formula & symmetry & system & method & remark & highest Γ-point phonon frequency [1/cm] \\
\hline
Ba$_2$HfO$_4$ & I4/mmm & P = 8 GPa & MACE-MPA-0 (machine-learned potential) & without LO-TO splitting & 574 \\
antifluorite Li$_2$Te & Fm$\bar{3}$m & - & PBE+D3 & without LO-TO splitting & 311 \\